{"compound": "hexagonal zirconium nitride (ZrN)", "space_group": "P63/mmc, no. 194", "system": "Bi-for-Zr substitution, 1-in-18 replacement", "method": "r2SCAN meta-GGA", "energy of substitution [eV]": 7.0}
{"compound": "TiAl", "space_group": "C2/m", "system": "Nb substituting for Ti, 1 in 18", "method": "DFT (PBE)", "remark": "doubtful: it includes the strain energy of another functional's geometry", "energy of substitution [eV]": 0.4}
{"compound": "cubic Li2Sr", "space_group": "Fd-3m, no. 227", "system": "La-for-Sr substitution, 1-in-16 replacement", "method": "PET-OMAD-S (machine-learned potential)", "energy of substitution [eV]": 0.8}
{"compound": "tetragonal cobalt disilicide (CoSi2)", "space_group": "I4/mmm, no. 139", "system": "Al-for-Si substitution, -0.8% (001) epitaxial strain, dopant fraction 1/16", "method": "PET-OMat-S (machine-learned potential)", "energy of substitution [eV]": 0.1}
{"compound": "CaNiH3", "space_group": "Pm-3m", "system": "Pb substituting for Ca, 1 in 8", "method": "r2SCAN meta-GGA", "remark": "doubtful: it includes the strain energy of another functional's geometry", "energy of substitution [eV]": 3.5}
{"compound": "PbF2", "space_group": "Immm", "system": "Cu substituting for Pb, under +1.6% of biaxial strain in the (110) plane, 1 in 8", "method": "MACE-MPA-0 (machine-learned potential)", "energy of substitution [eV]": 3.4}
{"compound": "C15 ZrNi2", "system": "Na-for-Zr substitution, 1-in-8 replacement", "method": "DFT (PBE)", "energy of substitution [eV]": 1.3}
{"compound": "HfZrTiN3", "space_group": "P3m1", "system": "Mn substituting for Ti, 1 in 4", "method": "MACE-MPA-0 (machine-learned potential)", "energy of substitution [eV]": 3.2}